Computed values

Q: What does DFT-r2SCAN give for PtCrO<sub>4</sub> (space group I4<sub>1</sub>md)?
A: The mass per unit volume is 8.46 g cm⁻³, the E<sub>compound</sub> − E<sub>competing</sub> phases is -4 meV atom⁻¹, the cohesive energy per atom is 4.83 eV atom⁻¹ and the Fermi-level density of states is 0.31 per eV per atom.

Q: What does r2SCAN+rVV10 give for Cs3Ag3F13 (space group P-1)?
A: The mass per unit volume is 4.71 g cm⁻³, the E<sub>compound</sub> − E<sub>competing</sub> phases is 22 meV atom⁻¹ and the cohesive energy per atom is 3.08 eV atom⁻¹.

Q: What does r2SCAN+rVV10 give for Tl<sub>3</sub>TaSe<sub>4</sub> (space group I-43m)?
A: The mass per unit volume is 7.55 g cm⁻³, the E<sub>compound</sub> − E<sub>competing</sub> phases is -40 meV atom⁻¹ and the cohesive energy per atom is 3.95 eV atom⁻¹.

Task: estimate the DFT-r2SCAN result for LaCuSeS (space group P1).
Answer: mass per unit volume 5.94 g cm⁻³, E<sub>compound</sub> − E<sub>competing</sub> phases 18 meV atom⁻¹ and cohesive energy per atom 4.95 eV atom⁻¹

Q: What does DFT-PBE give for RhSn<sub>4</sub> (space group Pmmn)?
A: The mass per unit volume is 7.62 g cm⁻³, the E<sub>compound</sub> − E<sub>competing</sub> phases is 57 meV atom⁻¹, the cohesive energy per atom is 3.88 eV atom⁻¹ and the Fermi-level density of states is 0.47 per eV per atom.

Task: estimate the DFT-r2SCAN result for BiB2AsO6 (space group P1).
Answer: mass per unit volume 5.14 g cm⁻³, E<sub>compound</sub> − E<sub>competing</sub> phases 47 meV atom⁻¹ and cohesive energy per atom 5.38 eV atom⁻¹

Task: estimate the DFT-r2SCAN result for BaCa<sub>2</sub> (space group Fd-3m).
Answer: mass per unit volume 2.26 g cm⁻³ and cohesive energy per atom 2.04 eV atom⁻¹

Q: What does r2SCAN+rVV10 give for MnInAlSe4 (space group I-4)?
A: The mass per unit volume is 4.60 g cm⁻³, the E<sub>compound</sub> − E<sub>competing</sub> phases is 1 meV atom⁻¹ and the cohesive energy per atom is 3.82 eV atom⁻¹.

Q: What does r2SCAN+U give for BaCrO<sub>4</sub> (space group I4<sub>1</sub>/a) (spin polarization neglected)?
A: The mass per unit volume is 4.48 g cm⁻³.
Measurements on BaCrO4 (orthorhombic, Pnma) find a density of 4.498 g/cm³ (288 K).

Q: What does r2SCAN+rVV10 give for KAg2VS4 (space group I-4) (no spin)?
A: The mass per unit volume is 2.89 g cm⁻³ and the cohesive energy per atom is 3.76 eV atom⁻¹.

Q: What does DFT-PBE give for CsRa2Br5 (space group I4/mcm)?
A: The mass per unit volume is 4.82 g cm⁻³ and the cohesive energy per atom is 3.36 eV atom⁻¹.

Task: estimate the DFT-r2SCAN result for dolerophanite (Cu<sub>2</sub>O(SO<sub>4</sub>)).
Answer: mass per unit volume 4.17 g cm⁻³, E<sub>compound</sub> − E<sub>competing</sub> phases 15 meV atom⁻¹ and cohesive energy per atom 4.21 eV atom⁻¹
When it is measured, the density is 4.171 g/cm³ (dolerophanite, 298 K, X-ray density, X-ray diffraction).

Q: What does r2SCAN+rVV10 give for K<sub>2</sub>LiDyBr<sub>6</sub> (space group R3)?
A: The mass per unit volume is 3.66 g cm⁻³ and the E<sub>compound</sub> − E<sub>competing</sub> phases is 71 meV atom⁻¹.

Task: estimate the r2SCAN+U result for CoOsF<sub>6</sub> (space group R-3).
Answer: mass per unit volume 5.94 g cm⁻³

Task: estimate the DFT-PBE result for RbFeCl3 (space group Imm2).
Answer: mass per unit volume 3.09 g cm⁻³, E<sub>compound</sub> − E<sub>competing</sub> phases 3 meV atom⁻¹ and cohesive energy per atom 3.29 eV atom⁻¹

Task: estimate the DFT-PBE result for TmIrPt (space group Imma).
Answer: mass per unit volume 16.96 g cm⁻³ and Fermi-level density of states 0.76 per eV per atom

Task: estimate the DFT-r2SCAN result for Ti2Rh (space group I4/mmm).
Answer: mass per unit volume 7.23 g cm⁻³, E<sub>compound</sub> − E<sub>competing</sub> phases -47 meV atom⁻¹, cohesive energy per atom 5.60 eV atom⁻¹ and Fermi-level density of states 0.40 per eV per atom
In experiments on Ti2Rh (phase not stated), the density is 6.76 g/cm³.

Q: What does DFT-r2SCAN give for Mn<sub>3</sub>Au<sub>11</sub> (space group C2/m)?
A: The mass per unit volume is 16.25 g cm⁻³, the E<sub>compound</sub> − E<sub>competing</sub> phases is 3 meV atom⁻¹, the cohesive energy per atom is 3.59 eV atom⁻¹ and the Fermi-level density of states is 0.29 per eV per atom.

Task: estimate the DFT-r2SCAN result for MnPb<sub>8</sub>O (space group Cm).
Answer: mass per unit volume 10.50 g cm⁻³, E<sub>compound</sub> − E<sub>competing</sub> phases 48 meV atom⁻¹, cohesive energy per atom 3.19 eV atom⁻¹ and Fermi-level density of states 0.42 per eV per atom

Task: estimate the r2SCAN+rVV10 result for BiSCl (space group P6<sub>3</sub>mc).
Answer: mass per unit volume 5.47 g cm⁻³, E<sub>compound</sub> − E<sub>competing</sub> phases 53 meV atom⁻¹ and cohesive energy per atom 3.09 eV atom⁻¹
When BiSCl (Pnma) is measured, the density is 6.04 g/cm³ (298 K, X-ray).

Task: estimate the r2SCAN+rVV10 result for K<sub>2</sub>PdCl<sub>5</sub> (space group P4/mmm) (spin polarization neglected).
Answer: mass per unit volume 2.80 g cm⁻³ and cohesive energy per atom 3.12 eV atom⁻¹

Q: What does r2SCAN+D4 give for GeTe (space group Pnma)?
A: The mass per unit volume is 5.79 g cm⁻³ and the E<sub>compound</sub> − E<sub>competing</sub> phases is 47 meV atom⁻¹.
In the lab, GeTe (R3m) shows a density of 6.2 g/cm³ (approximate).

Q: What does r2SCAN+rVV10 give for Ca2Sc2S5 (space group Cmcm)?
A: The mass per unit volume is 2.86 g cm⁻³ and the cohesive energy per atom is 5.45 eV atom⁻¹.

Task: estimate the DFT-PBE result for LiZnAlF<sub>6</sub> (space group P-31c).
Answer: mass per unit volume 3.74 g cm⁻³, E<sub>compound</sub> − E<sub>competing</sub> phases 12 meV atom⁻¹ and cohesive energy per atom 4.44 eV atom⁻¹